amorphous Ni50W50 by r2SCAN (remark: a learned potential made the glass; this method failed its lab check) → κ$_{total}$ at 300 K 5.94 W m⁻¹ K⁻¹, k$_e$ (T = 300 K) 5.36 W m⁻¹ K⁻¹, phonon contribution to the thermal conductivity at 300 K 0.57 W m⁻¹ K⁻¹
Mo$_{44}$W$_6$B$_{40}$N$_{10}$ glass by r2SCAN (remark: a learned potential made the glass; this method failed its lab check) → κ$_{total}$ at 300 K 5.00 W m⁻¹ K⁻¹, k$_e$ (T = 300 K) 4.38 W m⁻¹ K⁻¹, phonon contribution to the thermal conductivity at 300 K 0.62 W m⁻¹ K⁻¹
W$_{56}$Mo$_5$N$_{39}$ glass by r2SCAN (remark: a learned potential made the glass; this method failed its lab check) → κ$_{total}$ at 300 K 3.58 W m⁻¹ K⁻¹, k$_e$ (T = 300 K) 3.04 W m⁻¹ K⁻¹, phonon contribution to the thermal conductivity at 300 K 0.54 W m⁻¹ K⁻¹
Zr$_{51}$Mo$_{49}$ glass by r2SCAN (remark: a learned potential made the glass; this method failed its lab check) → κ$_{total}$ at 300 K 6.29 W m⁻¹ K⁻¹, k$_e$ (T = 300 K) 5.61 W m⁻¹ K⁻¹, phonon contribution to the thermal conductivity at 300 K 0.68 W m⁻¹ K⁻¹
Mo$_{58}$Si$_{12}$B$_6$N$_{24}$ glass by r2SCAN (remark: a learned potential made the glass; this method failed its lab check) → κ$_{total}$ at 300 K 4.40 W m⁻¹ K⁻¹, k$_e$ (T = 300 K) 3.75 W m⁻¹ K⁻¹, phonon contribution to the thermal conductivity at 300 K 0.65 W m⁻¹ K⁻¹
Ni$_{61}$Ta$_{29}$Si$_{10}$ glass by r2SCAN (remark: a learned potential made the glass; this method failed its lab check) → κ$_{total}$ at 300 K 4.68 W m⁻¹ K⁻¹, k$_e$ (T = 300 K) 4.11 W m⁻¹ K⁻¹, phonon contribution to the thermal conductivity at 300 K 0.57 W m⁻¹ K⁻¹
amorphous Mo50Si50 by r2SCAN (remark: a learned potential made the glass; this method failed its lab check) → κ$_{total}$ at 300 K 3.91 W m⁻¹ K⁻¹, k$_e$ (T = 300 K) 3.25 W m⁻¹ K⁻¹, phonon contribution to the thermal conductivity at 300 K 0.65 W m⁻¹ K⁻¹
W$_{80}$Si$_{20}$ glass by r2SCAN (remark: a learned potential made the glass; this method failed its lab check) → κ$_{total}$ at 300 K 5.04 W m⁻¹ K⁻¹, k$_e$ (T = 300 K) 4.51 W m⁻¹ K⁻¹, phonon contribution to the thermal conductivity at 300 K 0.53 W m⁻¹ K⁻¹
Ta$_{39}$Ti$_{29}$Nb$_8$B$_{24}$ glass by r2SCAN (remark: a learned potential made the glass; this method failed its lab check) → κ$_{total}$ at 300 K 4.63 W m⁻¹ K⁻¹, k$_e$ (T = 300 K) 4.17 W m⁻¹ K⁻¹, phonon contribution to the thermal conductivity at 300 K 0.46 W m⁻¹ K⁻¹
Mo$_{57}$W$_{43}$ glass by r2SCAN (remark: a learned potential made the glass; some cells are partly ordered; this method failed its lab check) → κ$_{total}$ at 300 K 7.13 W m⁻¹ K⁻¹, k$_e$ (T = 300 K) 6.49 W m⁻¹ K⁻¹, phonon contribution to the thermal conductivity at 300 K 0.64 W m⁻¹ K⁻¹
amorphous Zr62Ni38 by r2SCAN (remark: a learned potential made the glass; this method failed its lab check) → κ$_{total}$ at 300 K 4.95 W m⁻¹ K⁻¹, k$_e$ (T = 300 K) 4.35 W m⁻¹ K⁻¹, phonon contribution to the thermal conductivity at 300 K 0.60 W m⁻¹ K⁻¹
amorphous Mo80Si20 by r2SCAN (remark: a learned potential made the glass; this method failed its lab check) → κ$_{total}$ at 300 K 6.09 W m⁻¹ K⁻¹, k$_e$ (T = 300 K) 5.37 W m⁻¹ K⁻¹, phonon contribution to the thermal conductivity at 300 K 0.72 W m⁻¹ K⁻¹
W$_{70}$Ti$_{11}$Si$_{19}$ glass by r2SCAN (remark: a learned potential made the glass; some cells are partly ordered; this method failed its lab check) → κ$_{total}$ at 300 K 4.69 W m⁻¹ K⁻¹, k$_e$ (T = 300 K) 4.20 W m⁻¹ K⁻¹, phonon contribution to the thermal conductivity at 300 K 0.48 W m⁻¹ K⁻¹
Zr$_{67}$N$_{33}$ glass by r2SCAN (remark: a learned potential made the glass; some cells are partly ordered; this method failed its lab check) → κ$_{total}$ at 300 K 3.68 W m⁻¹ K⁻¹, k$_e$ (T = 300 K) 3.11 W m⁻¹ K⁻¹, phonon contribution to the thermal conductivity at 300 K 0.57 W m⁻¹ K⁻¹
Cu$_{64}$Ti$_{13}$P$_{23}$ glass by r2SCAN (remark: a learned potential made the glass; the alloy has partly unmixed; this method failed its lab check) → κ$_{total}$ at 300 K 4.10 W m⁻¹ K⁻¹, k$_e$ (T = 300 K) 3.51 W m⁻¹ K⁻¹, phonon contribution to the thermal conductivity at 300 K 0.59 W m⁻¹ K⁻¹
Zr$_{55}$Ta$_{25}$Si$_{20}$ glass by r2SCAN (remark: a learned potential made the glass; this method failed its lab check) → κ$_{total}$ at 300 K 4.59 W m⁻¹ K⁻¹, k$_e$ (T = 300 K) 4.11 W m⁻¹ K⁻¹, phonon contribution to the thermal conductivity at 300 K 0.47 W m⁻¹ K⁻¹
W$_{50}$Ir$_{40}$Ta$_{10}$ glass by r2SCAN (remark: a learned potential made the glass; this method failed its lab check) → κ$_{total}$ at 300 K 5.13 W m⁻¹ K⁻¹, k$_e$ (T = 300 K) 4.52 W m⁻¹ K⁻¹, phonon contribution to the thermal conductivity at 300 K 0.61 W m⁻¹ K⁻¹
Zr$_{62}$Si$_{38}$ glass by r2SCAN (remark: a learned potential made the glass; this method failed its lab check) → κ$_{total}$ at 300 K 3.89 W m⁻¹ K⁻¹, k$_e$ (T = 300 K) 3.39 W m⁻¹ K⁻¹, phonon contribution to the thermal conductivity at 300 K 0.49 W m⁻¹ K⁻¹
Ni$_{50}$W$_{24}$Ir$_{14}$B$_{12}$ glass by r2SCAN (remark: a learned potential made the glass; this method failed its lab check) → κ$_{total}$ at 300 K 5.59 W m⁻¹ K⁻¹, k$_e$ (T = 300 K) 5.01 W m⁻¹ K⁻¹, phonon contribution to the thermal conductivity at 300 K 0.57 W m⁻¹ K⁻¹
Mo$_{59}$Ta$_{29}$Ni$_{12}$ glass by r2SCAN (remark: a learned potential made the glass; some cells are partly ordered; this method failed its lab check) → κ$_{total}$ at 300 K 6.81 W m⁻¹ K⁻¹, k$_e$ (T = 300 K) 6.18 W m⁻¹ K⁻¹, phonon contribution to the thermal conductivity at 300 K 0.62 W m⁻¹ K⁻¹
Pd$_{40}$Cu$_{30}$Ni$_{10}$P$_{20}$ glass by r2SCAN (remark: a learned potential made the glass; this method failed its lab check) → κ$_{total}$ at 300 K 5.18 W m⁻¹ K⁻¹, k$_e$ (T = 300 K) 4.61 W m⁻¹ K⁻¹, phonon contribution to the thermal conductivity at 300 K 0.57 W m⁻¹ K⁻¹
Ti$_{57}$Cu$_{33}$B$_{10}$ glass by r2SCAN (remark: a learned potential made the glass; this method failed its lab check) → κ$_{total}$ at 300 K 4.53 W m⁻¹ K⁻¹, k$_e$ (T = 300 K) 3.74 W m⁻¹ K⁻¹, phonon contribution to the thermal conductivity at 300 K 0.79 W m⁻¹ K⁻¹
Ni$_{55}$Ta$_{17}$W$_5$P$_{23}$ glass by r2SCAN (remark: a learned potential made the glass; this method failed its lab check) → κ$_{total}$ at 300 K 4.41 W m⁻¹ K⁻¹, k$_e$ (T = 300 K) 3.85 W m⁻¹ K⁻¹, phonon contribution to the thermal conductivity at 300 K 0.56 W m⁻¹ K⁻¹
Ni$_{63}$Al$_{29}$Ta$_8$ glass by r2SCAN (remark: a learned potential made the glass; some cells are partly ordered; this method failed its lab check) → κ$_{total}$ at 300 K 6.06 W m⁻¹ K⁻¹, k$_e$ (T = 300 K) 5.38 W m⁻¹ K⁻¹, phonon contribution to the thermal conductivity at 300 K 0.68 W m⁻¹ K⁻¹
Nb$_{70}$Si$_{30}$ glass by r2SCAN (remark: a learned potential made the glass; this method failed its lab check) → κ$_{total}$ at 300 K 4.88 W m⁻¹ K⁻¹, k$_e$ (T = 300 K) 4.26 W m⁻¹ K⁻¹, phonon contribution to the thermal conductivity at 300 K 0.62 W m⁻¹ K⁻¹
W$_{74}$Ni$_{26}$ glass by r2SCAN (remark: a learned potential made the glass; this method failed its lab check) → κ$_{total}$ at 300 K 5.83 W m⁻¹ K⁻¹, k$_e$ (T = 300 K) 5.25 W m⁻¹ K⁻¹, phonon contribution to the thermal conductivity at 300 K 0.59 W m⁻¹ K⁻¹
Ti$_{60}$Ta$_{20}$Zr$_{20}$ glass by r2SCAN (remark: a learned potential made the glass; some cells are partly ordered; this method failed its lab check) → κ$_{total}$ at 300 K 5.18 W m⁻¹ K⁻¹, k$_e$ (T = 300 K) 4.60 W m⁻¹ K⁻¹, phonon contribution to the thermal conductivity at 300 K 0.58 W m⁻¹ K⁻¹
Zr$_{80}$Cu$_{20}$ glass by r2SCAN (remark: a learned potential made the glass; this method failed its lab check) → κ$_{total}$ at 300 K 5.32 W m⁻¹ K⁻¹, k$_e$ (T = 300 K) 4.70 W m⁻¹ K⁻¹, phonon contribution to the thermal conductivity at 300 K 0.62 W m⁻¹ K⁻¹
Ni$_{40}$W$_{30}$B$_{20}$P$_{10}$ glass by r2SCAN (remark: a learned potential made the glass; this method failed its lab check) → κ$_{total}$ at 300 K 4.49 W m⁻¹ K⁻¹, k$_e$ (T = 300 K) 3.96 W m⁻¹ K⁻¹, phonon contribution to the thermal conductivity at 300 K 0.54 W m⁻¹ K⁻¹
Mo$_{51}$Y$_{20}$Zr$_{17}$Al$_{12}$ glass by r2SCAN (remark: a learned potential made the glass; this method failed its lab check) → κ$_{total}$ at 300 K 5.06 W m⁻¹ K⁻¹, k$_e$ (T = 300 K) 4.52 W m⁻¹ K⁻¹, phonon contribution to the thermal conductivity at 300 K 0.53 W m⁻¹ K⁻¹
W$_{50}$Ta$_5$Si$_8$B$_{37}$ glass by r2SCAN (remark: a learned potential made the glass; this method failed its lab check) → κ$_{total}$ at 300 K 4.64 W m⁻¹ K⁻¹, k$_e$ (T = 300 K) 4.16 W m⁻¹ K⁻¹, phonon contribution to the thermal conductivity at 300 K 0.48 W m⁻¹ K⁻¹
amorphous Zr31Cu27Mo26N16 by r2SCAN (remark: a learned potential made the glass; this method failed its lab check) → κ$_{total}$ at 300 K 4.54 W m⁻¹ K⁻¹, k$_e$ (T = 300 K) 3.92 W m⁻¹ K⁻¹, phonon contribution to the thermal conductivity at 300 K 0.63 W m⁻¹ K⁻¹